1. α-cristobalite SiO2(101) with 4.9 single silanols per nm², N atom (in a molecule with no bond to the surface; bonded to 2 C and Si; accepting an H bond from O) of intact adsorbed SiH3(NiPr2), coverage 0.61 per nm²: r2SCAN ΔSCF on r2SCAN+rVV10 geometries (remark: its lab check passed, but had no case like this) BE(N 1s) relative to E_vac of the surface prior to adsorption (single-line experimental calibration) 404.11 eV
2. gaseous bis(bis(trimethylsilyl)amido)tin (Sn(hmds)2), N atom (bonded to 2 Si and Sn; one of 2 alike), in the isolated-molecule limit: r2SCAN ΔSCF on r2SCAN+rVV10 geometries N 1s photoelectron peak position on a vacuum-referenced binding-energy scale calibrated with one experimental line 401.91 eV, N 1s XPS peak shift in binding energy, referenced to N with 3 bonded H neighbours in NH3 vapour -3.61 eV, initial-state contribution to the nitrogen 1s chemical shift from nitrogen with 3 bonded hydrogen neighbours in NH3 vapour -0.72 eV, core-hole screening part of the N 1s CLS relative to N coordinated to 3 H in an isolated NH3 molecule -2.89 eV
3. clean Cu(111), N atom (in N2; bonded to N) of reacted N2O (split into N2 (on Cu) and O (on Cu)), surface coverage 1.14 nm⁻²: RPBE ΔSCF on r2SCAN+rVV10 geometries (remark: other products may be lower) E_B(N 1s) (E_F = 0, calibrated to one experimental line) 399.60 eV
4. clean NiAl(110), N atom (bonded to 2 C and Si, and to Al of the surface; one of 2 alike) of intact adsorbed SiMe2(NMe2)2, surface coverage 1.08 nm⁻²: r2SCAN ΔSCF on r2SCAN+rVV10 geometries (remark: its lab check passed, but had no case like this; the hole is probably overscreened in this small cell) E_B(N 1s) (E_F = 0, calibrated to one experimental line) 399.87 eV
5. clean Mo(110), N atom (bonded to 2 C, and to Mo of the surface) of intact adsorbed 1,2,4-triazole, surface coverage 0.89 nm⁻²: r2SCAN ΔSCF on r2SCAN+rVV10 geometries (remark: its lab check passed, but had no case like this) E_B(N 1s) (E_F = 0, calibrated to one experimental line) 398.20 eV
6. clean MgO(100), N atom (bonded to 3 Si, and to Mg of the surface) of intact adsorbed trisilylamine, surface coverage 0.71 nm⁻²: PBEsol ΔSCF on r2SCAN+rVV10 geometries (remark: its lab check passed, but had no case like this; at best metastable, as a reacted form is lower) BE(N 1s) relative to E_vac of the surface prior to adsorption (single-line experimental calibration) 402.46 eV
7. CoSi2(111) (bare, Si-Co-Si termination), N atom (bonded to H, C and Si) of intact adsorbed SiH2(NHtBu)2, surface coverage 0.91 nm⁻²: PBEsol ΔSCF on r2SCAN+rVV10 geometries (remark: its lab check passed, but had no case like this; at best metastable, as a reacted form is lower) E_B(N 1s) (E_F = 0, calibrated to one experimental line) 398.21 eV
8. nitrided SiO2 film on the polar 4H-SiC surfaces, N atom (bonded to 3 Si at 1.77 to 1.82 Å; 1.0 Å into the 4H-SiC from the interface at the C face (000-1) of 4H-SiC) in a stack: PBEsol ΔSCF on HSE06 geometries (remark: atoms' shifts narrowly missed their lab check; one small model of the interface) BE(N 1s) from the valence-band edge E_V of 4H-SiC after calibration against a single measured line 397.00 eV